Calculated properties

G0W0 with the Bethe-Salpeter equation (from r²SCAN) gives Cs2Mo3O10 (space group C2/c) a theoretical optical energy gap from BSE on top of G0W0 of 3.60 eV, a lowest direct exciton energy (G0W0+BSE) of 3.67 eV and a theoretical electron–hole binding energy counted in the optical gap E_opt of 2.34 eV. G0W0 with the Bethe-Salpeter equation (from r²SCAN) predicts that alpha-Hf2O(PO4)2 (space group C2/m) (remark: estimated for the indirect exciton, with the direct one at 6.90 eV) has a theoretical optical energy gap from BSE on top of G0W0 of 6.74 eV. G0W0 with the Bethe-Salpeter equation (from r²SCAN) gives β-K2SO4-type Ba₂SiO₄ a theoretical optical energy gap from BSE on top of G0W0 of 6.87 eV, a lowest direct exciton energy (G0W0+BSE) of 6.87 eV and a theoretical electron–hole binding energy counted in the optical gap E_opt of 0.61 eV. G0W0 with the Bethe-Salpeter equation (from r²SCAN) gives BaZnO2 (space group P3121) a theoretical optical energy gap from BSE on top of G0W0 of 4.07 eV, a lowest direct exciton energy (G0W0+BSE) of 4.08 eV and a theoretical electron–hole binding energy counted in the optical gap E_opt of 0.32 eV. G0W0 with the Bethe-Salpeter equation (from r²SCAN) gives Na6O(SO4)2 (space group Fm-3m) a theoretical optical energy gap from BSE on top of G0W0 of 5.17 eV, a lowest direct exciton energy (G0W0+BSE) of 5.20 eV and a theoretical electron–hole binding energy counted in the optical gap E_opt of 1.30 eV. G0W0 with the Wannier-Mott model (from r²SCAN) gives Ga₃SiCN₃ (space group Pm, #6) (remark: with the binding by the Wannier-Mott model) a theoretical optical energy gap from BSE on top of G0W0 of 4.03 eV and a lowest direct exciton energy (G0W0+BSE) of 4.03 eV. G0W0 with the Bethe-Salpeter equation (from r²SCAN) gives Sc₃InS₆ (space group R3, #146) (remark: estimated for the indirect exciton, with the direct one at 2.93 eV) a theoretical optical energy gap from BSE on top of G0W0 of 2.55 eV. G0W0 with the Bethe-Salpeter equation (from r²SCAN) gives Mg₈Cd₃SnS₁₂ (space group P1, #1) (remark: estimated for the indirect exciton, with the direct one at 2.59 eV) a theoretical optical energy gap from BSE on top of G0W0 of 2.24 eV. G0W0 with the Bethe-Salpeter equation (from r²SCAN) predicts that KMo₂SbO₈ (space group P1̄, #2) has a theoretical optical energy gap from BSE on top of G0W0 of 3.28 eV, a lowest direct exciton energy (G0W0+BSE) of 3.33 eV and a theoretical electron–hole binding energy counted in the optical gap E_opt of 0.96 eV. G0W0 with the Bethe-Salpeter equation (from r²SCAN) gives rhombohedral LaGaO₃ (remark: estimated for the indirect exciton, with the direct one at 5.81 eV) a theoretical optical energy gap from BSE on top of G0W0 of 5.70 eV. In the lab, LaGaO3 (orthorhombic perovskite, Pnma) shows a band gap of 4.4 eV. G0W0 with the Bethe-Salpeter equation (from r²SCAN) gives Y3Si6N11 (space group P4bm) a theoretical optical energy gap from BSE on top of G0W0 of 4.37 eV, a lowest direct exciton energy (G0W0+BSE) of 4.43 eV and a theoretical electron–hole binding energy counted in the optical gap E_opt of 0.43 eV. G0W0 with the Bethe-Salpeter equation (from r²SCAN) gives BaSeO₃ (space group P2₁/m, #11) a theoretical optical energy gap from BSE on top of G0W0 of 5.45 eV, a lowest direct exciton energy (G0W0+BSE) of 5.45 eV and a theoretical electron–hole binding energy counted in the optical gap E_opt of 1.10 eV. G0W0 with the Bethe-Salpeter equation (from r²SCAN) predicts that SrCaLaBiO6 (space group Pc) (remark: estimated for the indirect exciton, with the direct one at 3.88 eV) has a theoretical optical energy gap from BSE on top of G0W0 of 3.65 eV. G0W0 with the Bethe-Salpeter equation (from r²SCAN) gives Y2Ge2O7 (space group P43212) a theoretical optical energy gap from BSE on top of G0W0 of 6.16 eV, a lowest direct exciton energy (G0W0+BSE) of 6.16 eV and a theoretical electron–hole binding energy counted in the optical gap E_opt of 0.54 eV. G0W0 with the Bethe-Salpeter equation (from r²SCAN) predicts that LuYO₂(O₂) (space group Cm, #8) (remark: estimated for the indirect exciton, with the direct one at 4.92 eV) has a theoretical optical energy gap from BSE on top of G0W0 of 4.76 eV. G0W0 with the Bethe-Salpeter equation (from r²SCAN) predicts that Li₄P₂O₇ (space group P1̄, #2) has a theoretical optical energy gap from BSE on top of G0W0 of 8.27 eV, a lowest direct exciton energy (G0W0+BSE) of 8.30 eV and a theoretical electron–hole binding energy counted in the optical gap E_opt of 1.35 eV. G0W0 with the Bethe-Salpeter equation (from r²SCAN) gives TlBC₄N₄ (space group I4₁/a, #88) a theoretical optical energy gap from BSE on top of G0W0 of 6.57 eV, a lowest direct exciton energy (G0W0+BSE) of 6.58 eV and a theoretical electron–hole binding energy counted in the optical gap E_opt of 1.47 eV. G0W0 with the Bethe-Salpeter equation (from r²SCAN) gives Sn3F8 (space group P21/c) (remark: estimated for the indirect exciton, with the direct one at 5.47 eV) a theoretical optical energy gap from BSE on top of G0W0 of 5.28 eV.